Computed values

Crystal & Symmetry & Case & Method & Percentage ratio of third-order to harmonic forces under classical thermal sampling & Four-phonon percentage of the total scattering rate of heat-carrying phonons & Coherence contribution to lattice thermal conductivity in percent \\
\hline
MoO3 & P63/m & at 600 K & DFT (r2SCAN) & 21 & 25 & 18 \\
CaF2 & Fm-3m & at 600 K & DFT (r2SCAN) & 26 & 20 & 11 \\